| Formula | Space group | Method | Result |
|---|---|---|---|
| orthorhombic As2CrRh | Pmc2_1, no. 26 | r²SCAN+SOC | orbital moment per Cr atom (M ∥ a) 0.004 μB; orbital moment per Rh atom (M ∥ a) 0.004 μB; Cr orbital magnetic moment (spin quantization axis along b) 0.003 μB; Rh orbital magnetic moment (spin quantization axis along b) 0.002 μB |
| monoclinic CrSi2Zr2 | C2/m, no. 12 | r²SCAN+SOC | Cr orbital magnetic moment (spin quantization axis along b) -0.019 μB; local orbital moment on Cr with [1 0 0.93] as the spin quantisation axis -0.016 μB |
| Zr6MnSe2 | P-62m | r²SCAN+SOC | orbital moment of Mn for c-axis magnetisation 0.003 μB; orbital moment per Mn atom (M ∥ a) 0.001 μB |
| orthorhombic CoPd | Pmma, no. 51 | r²SCAN+SOC | orbital moment of Pd for c-axis magnetisation 0.031 μB; Pd orbital magnetic moment (spin quantization axis along b) 0.029 μB |
| tetragonal CuNi12Pt3 | P4/mmm, no. 123 | r²SCAN+SOC | μ_orb of Cu (spins ∥ [110]) 0.005 μB |
| orthorhombic CoIr5Nb2 | Amm2, no. 38 | r²SCAN+SOC | orbital moment of Co for c-axis magnetisation 0.050 μB; Co orbital magnetic moment (spin quantization axis along b) 0.040 μB |
| tetragonal MnPdPt2 | I4/mmm, no. 139 | r²SCAN+SOC | orbital moment of Mn for c-axis magnetisation 0.030 μB; orbital moment of Pd for c-axis magnetisation -0.016 μB; orbital moment per Mn atom (M ∥ a) 0.039 μB |
| orthorhombic CoFeTa | Imma, no. 74 | r²SCAN+SOC | orbital moment of Ta for c-axis magnetisation -0.014 μB |
| monoclinic F6Ge2Mn | C2/c, no. 15 | r²SCAN+SOC | local orbital moment on Mn with [1 0 0.93] as the spin quantisation axis 0.001 μB; Mn orbital magnetic moment (spin quantization axis along b) 0.002 μB |
| MgHfCoRh | P4mm | r²SCAN+SOC | orbital moment of Hf for c-axis magnetisation -0.014 μB; orbital moment per Hf atom (M ∥ a) -0.015 μB; orbital moment per Rh atom (M ∥ a) 0.006 μB |
| monoclinic MnNi4Sn | C2/m, no. 12 | r²SCAN+SOC | Mn orbital magnetic moment (spin quantization axis along b) 0.018 μB; local orbital moment on Mn with [0.11 0 1] as the spin quantisation axis 0.019 μB |
| Ca6MnO8 | Fm-3m | r²SCAN+SOC | orbital moment of Mn for c-axis magnetisation -0.014 μB; orbital moment per Mn atom (M ∥ a) -0.014 μB |
| monoclinic MnPd4Zn | C2/m, no. 12 | r²SCAN+SOC | local orbital moment on Mn with [−0.09 −0.19 1] as the spin quantisation axis 0.017 μB; local orbital moment on Mn with [1 0.12 0.77] as the spin quantisation axis 0.014 μB |
| cubic CuMnPtRh | F-43m, no. 216 | r²SCAN+SOC | μ_orb of Pt (spins ∥ [110]) 0.013 μB |
| tetragonal CrNi2Pt | I-4m2, no. 119 | r²SCAN+SOC | orbital moment of Cr for c-axis magnetisation 0.021 μB; orbital moment of Pt for c-axis magnetisation 0.019 μB; orbital moment per Pt atom (M ∥ a) 0.009 μB |
| MnPt5Ag2 | I4/mmm | r²SCAN+SOC | orbital moment of Mn for c-axis magnetisation 0.024 μB; orbital moment per Mn atom (M ∥ a) 0.027 μB; orbital moment per Ag atom (M ∥ a) -0.002 μB |
| Zr3Co2NiAl3 | P-62m | r²SCAN+SOC | orbital moment of Co for c-axis magnetisation 0.038 μB |
| MgMn2FeC | P4/mmm | r²SCAN+SOC | μ_orb of Mn (spins ∥ [1 −1 0]) 0.013 μB; μ_orb of Fe (spins ∥ [1 −1 0]) 0.044 μB; μ_orb of C (spins ∥ [1 −1 0]) -0.003 μB; local orbital moment on Mn with [0.64 0.64 1] as the spin quantisation axis 0.011 μB; local orbital moment on Fe with [0.64 0.64 1] as the spin quantisation axis 0.048 μB; local orbital moment on C with [0.64 0.64 1] as the spin quantisation axis -0.002 μB |
| orthorhombic NiPtRhSc | Pmmm, no. 47 | r²SCAN+SOC | Rh orbital magnetic moment (spin quantization axis along b) 0.028 μB |
| Rb2TcIBr5 | I4mm | r²SCAN+SOC | orbital moment of Tc for c-axis magnetisation 0.024 μB; orbital moment per Tc atom (M ∥ a) 0.051 μB |
| orthorhombic Cs2MnSe3 | Cmcm, no. 63 | r²SCAN+SOC | Mn orbital magnetic moment (spin quantization axis along b) 0.011 μB |
| hexagonal B2HfMn3 | P6/mmm, no. 191 | r²SCAN+SOC | orbital moment of Mn for c-axis magnetisation 0.013 μB; orbital moment per Mn atom (M ∥ a) 0.008 μB |
| monoclinic CoFeNi4 | P2_1/m, no. 11 | r²SCAN+SOC | μ_orb of Fe (spins ∥ [1 0 −4]) 0.052 μB; μ_orb of Co (spins ∥ [1 0 −4]) 0.082 μB; local orbital moment on Fe with [1 0 0.12] as the spin quantisation axis 0.053 μB; local orbital moment on Co with [1 0 0.12] as the spin quantisation axis 0.076 μB |
| Cr4CoIr3 | I4/mmm | r²SCAN+SOC | orbital moment per Cr atom (M ∥ a) 0.035 μB; Co orbital magnetic moment (spin quantization axis along b) 0.057 μB |
| ScFe2In | Pmma | r²SCAN+SOC | orbital moment of In for c-axis magnetisation 0.002 μB; orbital moment per In atom (M ∥ a) -0.001 μB |
| tetragonal Mn3RhSc2Si4 | P-4m2, no. 115 | r²SCAN+SOC | orbital moment of Sc for c-axis magnetisation -0.002 μB; orbital moment per Sc atom (M ∥ a) -0.002 μB |
| tetragonal Nb5Ti2 | I4/mmm, no. 139 | r²SCAN+SOC | orbital moment of Ti for c-axis magnetisation -0.020 μB; μ_orb of Ti (spins ∥ [1 −1 0]) -0.020 μB |
| V2RuIr | Immm | r²SCAN+SOC | Ir orbital magnetic moment (spin quantization axis along b) 0.009 μB |
| tetragonal GaIrMnV | I-4m2, no. 119 | r²SCAN+SOC | orbital moment of Mn for c-axis magnetisation 0.044 μB; orbital moment of Ir for c-axis magnetisation 0.036 μB; orbital moment per V atom (M ∥ a) 0.015 μB; orbital moment per Mn atom (M ∥ a) 0.040 μB; orbital moment per Ir atom (M ∥ a) 0.071 μB |
| tetragonal Co2HfSc | P4/mmm, no. 123 | r²SCAN+SOC | orbital moment of Sc for c-axis magnetisation -0.015 μB; orbital moment per Sc atom (M ∥ a) -0.009 μB; orbital moment per Hf atom (M ∥ a) -0.020 μB |
| orthorhombic Cl8CrLi5 | Cmmm, no. 65 | r²SCAN+SOC | orbital moment per Cr atom (M ∥ a) -0.016 μB; Cr orbital magnetic moment (spin quantization axis along b) -0.015 μB |
| Ni2CoSe2 | Ibam | r²SCAN+SOC | orbital moment of Ni for c-axis magnetisation 0.026 μB; orbital moment of Co for c-axis magnetisation 0.042 μB; orbital moment per Ni atom (M ∥ a) 0.039 μB; orbital moment per Co atom (M ∥ a) 0.025 μB |